| compound | theory | remark | result |
|---|---|---|---|
| Fm-3m Ag(110) on P-4m2 AlInP2(100) [zincblende (110)] | r²SCAN+rVV10 | this method failed a lab check: work of separation | separation work 1.41 J/m² |
| P63/mmc Pt2B(0001) on P63/mcm Ta5N6(0001) | r²SCAN+rVV10 | - | separation work 3.39 J/m²; smallest cross-interface atomic separation 2.79 angstrom; contact potential difference Φ(Pt<sub>2</sub>B) − Φ(Ta<sub>5</sub>N<sub>6</sub>) 1.40 eV |
| P63/mmc Ho(10-10) on Pnma Ba3GeO(010) | r²SCAN+rVV10 | this method failed a lab check: work of separation | separation work 1.24 J/m² |
| Ag<sub>2</sub>BaGeS<sub>4</sub>(110) on Ge<sub>4</sub>As<sub>2</sub>Te<sub>7</sub>(0001) | r²SCAN+rVV10 | - | separation work 0.45 J/m²; smallest cross-interface atomic separation 2.67 angstrom; interface dipole Δ 0.33 eV |
| Ru(10-10) on Ni<sub>3</sub>P(110) | r²SCAN+rVV10 | - | separation work 4.19 J/m²; smallest cross-interface atomic separation 2.26 angstrom; contact potential difference Φ(Ru) − Φ(Ni<sub>3</sub>P) -0.03 eV |
| P-3m1 Ta2C(10-10) on P4/nmm InBi(001) | r²SCAN+rVV10 | - | separation work 2.44 J/m²; smallest cross-interface atomic separation 2.54 angstrom; contact potential difference Φ(Ta<sub>2</sub>C) − Φ(InBi) -0.79 eV |
| Pm-3m BaNbO3(100) on P4/nmm TaMoN(001) | r²SCAN+rVV10 | - | separation work 1.57 J/m²; smallest cross-interface atomic separation 2.12 angstrom; contact potential difference Φ(BaNbO<sub>3</sub>) − Φ(TaMoN) -0.31 eV |
| Ba<sub>3</sub>P<sub>2</sub>O<sub>8</sub>(0001) on BiOBr(001) | r²SCAN+rVV10 | - | separation work 0.24 J/m²; smallest cross-interface atomic separation 3.49 angstrom; interface dipole Δ -0.42 eV |
| Fm-3m LaSe(100) on P63/mmc Li3As(10-11) | r²SCAN+rVV10 | this method failed a lab check: work of separation | separation work 0.89 J/m² |
| Hf<sub>2</sub>N<sub>2</sub>S(0001) on GaGeTe(0001) | r²SCAN+rVV10 | - | separation work 0.28 J/m²; smallest cross-interface atomic separation 3.49 angstrom; interface dipole Δ 0.18 eV |
| YGe(010) on CsGeI<sub>3</sub>(11-20) | r²SCAN+rVV10 | this method failed a lab check: work of separation | separation work 0.99 J/m² |
| NiSb<sub>2</sub>(010) on DyH<sub>2</sub>(111) | r²SCAN+rVV10 | - | separation work 1.61 J/m²; smallest cross-interface atomic separation 2.73 angstrom; contact potential difference Φ(NiSb<sub>2</sub>) − Φ(DyH<sub>2</sub>) 1.69 eV |
| NiAl(110)/TaN-terminated Ta<sub>2</sub>N(11−21) | r²SCAN+rVV10 | - | ideal work of separation (W<sub>sep</sub>) 3.49 J/m²; work of adhesion W<sub>ad</sub> (at most 2γ_metal) 3.49 J/m²; separation between the metal and substrate slabs 2.14 angstrom |
| Sn(100)/Pd<sub>2</sub>Si(11−21) | r²SCAN+rVV10 | - | ideal work of separation (W<sub>sep</sub>) 1.72 J/m²; work of adhesion W<sub>ad</sub> (at most 2γ_metal) 1.19 J/m²; equilibrium wetting angle θ<sub>eq</sub> 0 °; separation between the metal and substrate slabs 2.12 angstrom |
| Pt(001)/LiYF<sub>4</sub>(112) | r²SCAN+rVV10 | this method failed a lab check: a work of adhesion's change between two substrates | ideal work of separation (W<sub>sep</sub>) 0.53 J/m²; work of adhesion W<sub>ad</sub> (at most 2γ_metal) 0.53 J/m²; equilibrium wetting angle θ<sub>eq</sub> 142 ° |
| Sr<sub>3</sub>SiO<sub>5</sub>(101) on SnO<sub>2</sub>(110) | r²SCAN+rVV10 | - | separation work 1.69 J/m²; smallest cross-interface atomic separation 1.96 angstrom; interface dipole Δ -1.85 eV |
| rhombohedral LaAlO<sub>3</sub>(11-20) on Li<sub>2</sub>Se(110) | r²SCAN+rVV10 | - | separation work 1.17 J/m²; smallest cross-interface atomic separation 1.82 angstrom; interface dipole Δ -0.14 eV |
| Rh(100) on SrSnO<sub>3</sub>(010) | r²SCAN+rVV10 | this method failed a lab check: work of separation | separation work 2.21 J/m² |
| As(0001) on Ta<sub>2</sub>O<sub>5</sub>(110) | r²SCAN+rVV10 | this method failed a lab check: work of separation | separation work 0.52 J/m² |
| F-43m CdS(110) on P-4m2 InGaAs2(100) [zincblende (110)] | r²SCAN+rVV10 | - | separation work 1.30 J/m²; min. cross-interface atomic distance 2.54 angstrom; interface dipole Δ 0.31 eV |
| Bi(0001) on ScN(100) | r²SCAN+rVV10 | this method failed a lab check: work of separation | separation work 0.45 J/m² |
| Fm-3m Ir2P(110) on Fd-3m La2Zr2O7(110) | r²SCAN+rVV10 | this method failed a lab check: work of separation | separation work 1.05 J/m² |
| Li(110) on TiAl-ended Ti3AlC(001) (antiperovskite structure) | r²SCAN+rVV10 | - | ideal work of separation (W<sub>sep</sub>) 1.76 J/m²; work of adhesion W<sub>ad</sub> (at most 2γ_metal) 1.10 J/m²; equilibrium wetting angle θ<sub>eq</sub> 0 °; separation between the metal and substrate slabs 2.18 angstrom |
| NiO(100) on RbN<sub>3</sub>(112) | r²SCAN+rVV10 | - | separation work 0.63 J/m²; smallest cross-interface atomic separation 2.12 angstrom; interface dipole Δ 1.57 eV |
| Fm-3m RbI(100) on F-43m SiGe(110) | r²SCAN+rVV10 | - | separation work 0.25 J/m²; smallest cross-interface atomic separation 2.66 angstrom; interface dipole Δ -0.99 eV |
| ZrS<sub>2</sub>(0001) on ZnSiO<sub>3</sub>(110) | r²SCAN+rVV10 | - | separation work 0.48 J/m²; smallest cross-interface atomic separation 2.10 angstrom; interface dipole Δ -0.20 eV |
| VNi<sub>3</sub>(101) on Fe<sub>4</sub>N(110) | r²SCAN+rVV10 | - | separation work 5.24 J/m²; smallest cross-interface atomic separation 2.32 angstrom; contact potential difference Φ(VNi<sub>3</sub>) − Φ(Fe<sub>4</sub>N) 0.69 eV |
| Pm-3m NiAl(110) on Fd-3m LaPt2(110) | r²SCAN+rVV10 | - | separation work 3.00 J/m²; smallest cross-interface atomic separation 2.56 angstrom; contact potential difference Φ(NiAl) − Φ(LaPt<sub>2</sub>) 1.42 eV |
| tetragonal MoO<sub>2</sub>(100) on CaGa<sub>4</sub>O<sub>7</sub>(100) | r²SCAN+rVV10 | this method failed a lab check: work of separation | separation work 1.83 J/m² |
| InSe(0001) [P6<sub>3</sub>/mmc] on Li<sub>3</sub>N(10-10) | r²SCAN+rVV10 | - | separation work 0.42 J/m²; smallest cross-interface atomic separation 2.54 angstrom; interface dipole Δ 1.53 eV |
| P31c Ge3N4(10-10) on I-42d CdSnP2(110) | r²SCAN+rVV10 | - | separation work 2.08 J/m²; smallest cross-interface atomic separation 1.66 angstrom; interface dipole Δ -0.49 eV |
| Mg<sub>4</sub>Ta<sub>2</sub>O<sub>9</sub>(0001) on ZnTe(111)B | r²SCAN+rVV10 | - | separation work 1.24 J/m²; smallest cross-interface atomic separation 1.97 angstrom; interface dipole Δ -2.50 eV |